First-principles data

formula & system & theory & remark & rigid dissociation energy for loss of neutral H (no atoms relaxed) [eV] \\
\hline
Si(100)-(2×1), with one H on each dimer atom, then modified (added HCl: 5.1 per nm²) & recoil ejection of H from the surface, kick along the outward normal to the H atom, which has 1 H-Si bond to the surface and lies 1.55 Å below the highest atom, 1.18 nm² cell at 0 K & r2SCAN+rVV10 on r2SCAN geometries & the same calculation in r2SCAN missed its lab check on differences between elements' cohesive energies & 3.82 \\